Computed values

Crystal & Symmetry & System & Theory & Remark & Isotropic ⁹¹Zr hyperfine coupling a [MHz] \\
\hline
monoclinic ZrO2 & P21/c & Se on O's site, charge -1, spin 1/2, on the O site with 3 Zr at a mean 2.09 Å, about C1 symmetry, nucleus: Zr with 7 O at 2.04 to 2.34 Å and 1 Se at 3.42 Å, 4.03 Å from the atom with the most spin & DD-PBE0 on HSE06 geometries & hardly checked against measurements for such a metal; much of the isotropic part may be the PAW potential's error; the isotropic part is numerically unsure by about 3 MHz; the orbital term is left out, and may be large; the isotropic part lacks core polarization & 3.51 \\